Simulation summary

| formula | space group | system | functional | mean outward displacement of first-shell atoms from the defect site [angstrom] | largest host-atom relaxation distance [angstrom] |
|---|---|---|---|---|---|
| SrAg₉Zn₃ | C2/m, No. 12 | neutral point defect V_Zn (10-fold site), 26 atoms/cell | r2SCAN | -0.037 | 0.073 |
| Sn₂Ge₃SeTe₄ | Cm, No. 8 | neutral point defect Te_Ge (site 2 of 3), 30 atoms/cell | r2SCAN+rVV10 | 0.214 | 0.439 |